Calculated properties

At the DFT-PBE level, La4Zr3O12 [R-3] (+0.8% biaxial strain in the (10-10) plane) shows a m_h* (harmonic average over directions) of 1.203 m₀, a strain energy E_s of 1.049 meV atom⁻¹ and a half-trace of the in-plane stress tensor (compression negative) of 1.712 GPa.
At the HSE06@PBE level, ordered Mg0.5Zn0.5Cl2 [No. 12] (+1.6% biaxial strain in the (100) plane) shows a calculated minimum direct energy gap of 5.681 eV.
At the optB88-vdW level, CaLa2Sc [No. 164] (remark: without LO-TO splitting) shows an ω_max(Γ) of 145 cm⁻¹.
At the DFT (LDA) level, Ti4In2CO [No. 164] shows a N(E) within ~0.2 eV of E_F of 0.548 states/eV per atom.
At the DFT-PBEsol level, ordered TiGe0.5Si0.5O4 [No. 12] shows a volume per atom of 10 Å³/atom.
At the DFT-PBEsol level, tetragonal TlS [No. 140] (remark: without LO-TO splitting) shows an ω_max(Γ) of 295 cm⁻¹.
At the PET-OMat-S (machine-learned potential) level, FePtNi2 [No. 51] shows an incompressibility of 173 GPa.
According to PBE+D3(BJ), TaNb3S8 [P-6m2] has a volume per atom of 19 Å³/atom.
According to DFT-r2SCAN, SrZn2Sb2 [No. 164] has a N(E) within ~0.2 eV of E_F of 0.019 states/eV per atom.
According to DFT-r2SCAN, AuMnP [P-62m] has a net magnetization of 1.4 μB per atom.
According to DFT-r2SCAN, ordered CdS0.5Se0.5 [No. 24] (+2% biaxial strain in the (001) plane, other dimensions held) has an average electron effective mass of 0.11 m₀.
According to DFT-PBEsol, ordered In0.5GaAl0.5O3 [No. 146] (+0.5% uniaxial strain along [0001]) has an average electron effective mass of 0.25 m₀.